Within HISS, Ca₂Co₃Au (space group R3̄m) (-2% biaxial strain in the (10-10) plane) is found to have a calculated band gap of 0.00 eV.

LaHf₂Ni (space group P4/mmm) was studied in hybrid DFT (HSE06), where its formation energy equals 0.06 eV per atom.